DFT results

gaseous TaClBr3, name: tribromochlorotantalum by ωB97M-V without VV10//ωB97X-D3(BJ) -> μ 0.12 D
gaseous Hf(N(CH3)2)Cl3 by ωB97X-D3(BJ) -> dipole moment μ 3.46 D
isolated neutral O–Kr diatomic system, lowest electronic state found, positive if the Kr end is positive by scalar-relativistic r2SCAN -> dipole moment with the atoms 2.8 Å apart 0.41 D
gaseous WClBr3, name: tribromochlorotungsten by ωB97M-V without VV10//ωB97X-D3(BJ) -> μ 0.05 D